{"formula": "MgZn2S3", "sg": "P3m1", "case": "P = 1 GPa", "xc": "r2SCAN meta-GGA", "calculated lowest direct band-gap energy E_dir [eV]": 2.979}
{"formula": "RbVBr3", "sg": "P63/mmc", "xc": "DFT-LDA", "remark": "not the ground state; doubtful: it includes the strain energy of another functional's geometry", "formation energy from the elements [eV/atom]": -1.50}